First-principles data

Within transition-state theory on rev-vdW-DF2//r²SCAN+rVV10, tris(dimethylamino)silane adsorbed on clean (110) facet of W (slab cell with a surface area of 1.13 nm²) (remark: this method missed its lab check on desorption) is found to have an Arrhenius parameter E_a of molecular desorption at 250 °C of 1.84 eV, a log10 of the molecular desorption rate constant in s⁻¹ at 150 °C of -0.2, a log10 of the molecular desorption rate constant in s⁻¹ at 250 °C of 4.0, a log10 of the molecular desorption rate constant in s⁻¹ at 350 °C of 6.8 and a log10 of the molecular desorption rate constant in s⁻¹ at 450 °C of 8.8.
the reaction Al(CH3)(Cp)* → Al(CH3)* + (Cp)* on Al/Rh-terminated RhAl(110) was studied in rev-vdW-DF2, where its Al-C bond length in the transition state (breaking bond) equals 2.77 Å, its rigid-slab imaginary frequency at the first-order saddle point, given as a positive number equals 131 cm⁻¹, its net Bader charge on the adsorbate in the activated complex equals 0.54 e and its zero-point vibrational energy correction to the forward reaction barrier equals -0.01 eV.
Within RPBE//PBE0-D3(BJ), the gas-phase reaction NiCp(NO) → NiCp + NO (remark: not checked against measurements) is found to have a Δ_rH(298 K) of 362.2 kJ/mol.
Within HSE06, substitutional iridium on the silicon site (Ir_Si) in alpha-quartz SiO₂ [No. 154] (charge -3, spin 1, about C1 symmetry, nucleus: Ir with 4 O at 1.91 to 2.18 Å and 1 Si at 2.23 Å, part of the defect and with the most spin) (remark: transition-metal guests' couplings missed their lab check; the ground state is unsure; much of the isotropic part may be the PAW potential's error; the PAW potential made test molecules' isotropic parts too large; the orbital term is left out, and may be large; the isotropic part lacks core polarization; in a test radical the isotropic part was over 25% off the all-electron value) is found to have an isotropic ¹⁹³Ir hyperfine coupling a of 91.8 MHz.
The reaction SiH4(g) → SiH3* + H* (dissociative adsorption) at the two atoms of one dimer (bare As and bare As) on clean GaAs(001)-c(4×4)β (the dimer is the middle one of its block, 1.28 nm² cell) was studied in r²SCAN+rVV10, where its zero-point energy correction to the activation energy from the adsorbed state equals -0.07 eV, its ZPE correction to the apparent activation barrier, measured from the separated reactants equals -0.04 eV and its zero-point energy correction to the adsorption energy before reaction equals 0.03 eV.
Within r²SCAN-D4//rev-vdW-DF2, solid Zn(hfac)2 (molecular crystal in C2/c with Z = 4 in the primitive cell, ordered approximant of a disordered structure) (remark: the same calculation in rev-vdW-DF2 missed its lab check on differences between like compounds; melting and decomposition are ignored; this method overstates metal-organics' vapor pressures, on average over tenfold; a very soft mode may overstate the entropy and pressure) is found to have a log10 VP (Pa, 25 °C) of -0.7, a log10 VP (Pa, 75 °C) of 2.0, a log10 VP (Pa, 125 °C) of 4.0 and a sublimation temperature at 1 Torr vapor pressure of 350 K.
the reaction Ir(C2H4)(Cp)* → Ir(Cp)* + C2H4* on Al/Ir-terminated IrAl(110) was studied in rev-vdW-DF2 (remark: this method puts whole depositions too far uphill), where its reaction energy at infinite separation of the adsorbed species equals -0.39 eV.
Within HSE06 on r²SCAN geometries, SnO2 (P42/mnm) with Ta on 3.12% of the Sn sites (8.6×10²⁰ cm⁻³) (periodic array of neutral dopants, at the undoped r2SCAN lattice, no spin-orbit coupling) (remark: not checked against measurements) is found to have a no. of mobile electrons per dopant atom of 1 and a calculated host E_g without dopants of 2.827 eV.
Within LAK on r²SCAN geometries, a Zn atom (bonded to 4 O; 2.76 Å from the defect) at interstitial H (charge +1; as a hydroxyl; nearest metals Zn at 2.4 Å, In at 2.5 Å, Zn at 2.8 Å, Zn at 2.9 Å and Ga at 3.2 Å) in reduced-density amorphous InGaZnO₄ (ρ = 4.75 g cm⁻³) (remark: such values missed their lab check; a learned potential made the glass; includes a lasting rearrangement of the glass) is found to have a zinc-67 quadrupolar coupling C_Q of 23.7 MHz.
Within r2SCAN, an O atom (bonded to 3 In and 1 Ga; 3.80 Å from the defect) at interstitial H (charge +1; as a hydroxyl; nearest metals In at 2.6 Å, Zn at 2.7 Å, In at 2.7 Å, Ga at 2.7 Å and In at 2.8 Å) in amorphous oxide with a metal composition of In:Ga:Zn = 3:1:1 (remark: not checked against measurements; a learned potential made the glass; without the cell's charged background, about 0.2 eV higher per unit of positive charge; with the core hole its sign may differ) is found to have an initial-state ΔBE(O 1s) vs. the O mean in the defect-free film of 0.18 eV and an initial-state ΔBE(O 1s) vs. the same atom without the defect of 0.30 eV.
RhSi [No. 62] (stoichiometric compound) was studied in PBEsol + transition-state theory with r²SCAN vibrations (remark: the same calculation in r2SCAN missed its lab check on diffusion in compounds; a lower path may exist), where its local Arrhenius slope −k_B ∂ln D/∂(1/T) at 300 °C for net-transport, non-tracer D of whole formula units along a equals 5.06 eV, its log10 D_a of whole formula units (D_a in cm²/s, net transport along a, not tracer) at 100 °C equals -65.4, its log10 D_a of whole formula units (D_a in cm²/s, net transport along a, not tracer) at 300 °C equals -41.9 and its log10 D_a of whole formula units (D_a in cm²/s, net transport along a, not tracer) at 400 °C equals -35.3.
CO on Al-terminated Al₃Ta(110) was studied in optB88-vdW//rev-vdW-DF2 (remark: the same calculation in rev-vdW-DF2 missed its lab check), where its ΔE_ads (negative for stable adsorption) equals -0.90 eV and its formation energy taking CH₄(g), H₂O(g) and H₂(g) as reference states equals 1.73 eV.
Within DD-r²SCAN, substitutional ruthenium on the hafnium site (Ru_Hf) in monoclinic HfO₂ [No. 14] (net spin moment: 0 μB for charge -2, 1 μB for charge -3) (remark: one charge is never the lowest (negative U)) is found to have a ΔQ (-2/-3) of 12.82 amu^½ Å and a largest atomic displacement between the -2 and -3 charge states of 1.19 Å.
the intermediate in the aqueous cleavage of the B-N bond of B(OH)2-NHB(NH2)2 (a cluster model of boron nitride) by HF (3 further explicit waters, etchant at 1 mol/L, associative path; at this point: adduct) was studied in ωB97M-V/SMD//B3LYP-D4, where its WBI(B–N_leaving) equals 0.56, its IAO net charge q(B) of the central atom equals 0.95 e, its IAO charge q(N) of the leaving atom equals -0.74 e and its new-bond B–F Wiberg index equals 0.71.
Within r²SCAN+rVV10, a C atom (bonded to 3 F and C; one of 2 alike) of intact adsorbed hexafluoroacetylacetone (enol) on uncovered (100) face of Si₀.₅Ge₀.₅, reconstructed into asymmetric dimers with primitive (2×2) periodicity (coverage = 0.82/nm2) (remark: one random arrangement of the alloy) is found to have a length of the C–F bond of 1.35 Å, a length of the C–C bond of 1.52 Å and a vertical distance above the highest heavy atom of the adsorbate-free surface of 1.9 Å.
Within rev-vdW-DF2, Cl* on Ni/Si-terminated NiSi(111) is found to have a nearest surface Si distance from adsorbate Cl of 2.10 Å.
Within PBEsol (partly with r²SCAN force constants) + T-matrix and Boltzmann transport, substitutional yttrium on the indium site (Y_In) in InAs (neutral point defects, number density 1·10²⁰ cm⁻³) (remark: the same calculation in r2SCAN missed its lab check; the host's gap nearly or wholly closes in this functional) is found to have a thermal conductivity (lattice part, 200 K) of 15.9 W m-1 K-1, a thermal conductivity (lattice part, 400 K) of 8.71 W m-1 K-1 and a thermal conductivity (lattice part, 600 K) of 5.90 W m-1 K-1.
the gas-phase dissociative ionization e⁻ + AlH(iBu) → Al(iBu) + H⁺ + 2 e⁻ was studied in ωB97M-V//ωB97X-D3(BJ) (remark: not checked against measurements), where its 0 K thermochemical limit for the reaction equals 15.36 eV.
Within r2SCAN, substitutional fluorine on the oxygen site (F_O) in alpha-Ga₂O₃ [No. 167] (q = +1) is found to have a minimum principal value of the onsite force-constant tensor Φ_ii of the fluorine atom of 4.6 eV/Å², a middle eigenvalue of the on-site force-constant matrix of F of 7.3 eV/Å² and an on-site IFC of F (stiffest axis) of 10.5 eV/Å².
the gas-phase dissociation P(vinyl)3⁺ → P(vinyl)2⁺ + C2H3 was studied in ωB97M-V//ωB97X-D3(BJ) (remark: not checked against measurements), where its dissociation energy D_0 equals 2.90 eV.
N-vacancy defect near the interface of an amorphous Al₂O₃ film on amorphous Si₃N₄ (at a depth of 0.2 Å in amorphous Si₃N₄ from interface 2, with 2 Al and 2 Si nearest neighbors) was studied in HSE06 (remark: one site in one model; the defect moves or rebonds away from this site; includes a wider rearrangement of the stack; this method missed its lab check), where its U_eff (q = +1) equals 0.72 eV.
Within ωB97M-V//ωB97X-D3(BJ), the gas-phase dissociation MoCp(OH)⁻ → MoCp⁻ + OH (remark: not checked against measurements) is found to have a dissociation energy D_0 of 4.72 eV.
Within HSE06, polar orthorhombic Hf₀.₂₅Zr₀.₇₅O₂ (S.G. 29, Pca21), 1.56% O site vacancies, uncompensated (σ = 0, single SQS configuration, Zr₂₄Hf₈O₆₃) (remark: not checked against measurements) is found to have a calculated band-gap energy (counting any defect levels) of 2.34 eV.
Within rev-vdW-DF2, the reaction CH2CHC(O)CHCCHC* → CH2CHCO* + CHCCHC* on Rh(111) (remark: this method missed its lab check) is found to have an energy barrier for the surface reaction from the adsorbed initial state of 1.06 eV.